[r²SCAN] Si [Fd-3m], Hf on Si's site at the 90° Shockley partial, Burgers vector 1/6⟨112⟩, line along ⟨110⟩, glide plane (111), core structure: glide set, with the single-period reconstruction, one defect per 15.4 Å of line: distance from Hf to its nearest atom (at the core, charge 0) = 2.57 Å, Löwdin charge of Hf (at the core, charge 0) = 0.46 e, distance of its best site from the core's centre (charge 0) = 0.9 Å, excess Voronoi volume of its best site in the clean core (charge 0) = -1.2 %